{"formula": "AlIn2MgSr2", "sg": "Cm", "xc": "BEEF-vdW", "remark": "doubtful: it includes the strain energy of another functional's geometry", "energy of mixing from Sr2MgIn3 and Sr2MgAl3 in the Cm structure [meV/atom]": 0.408}